DFT results

When chalcopyrite GaAlN$_2$ (-0.75% biaxial strain in the (001) plane) is calculated with LDA, the calculated band gap is 3.1 eV.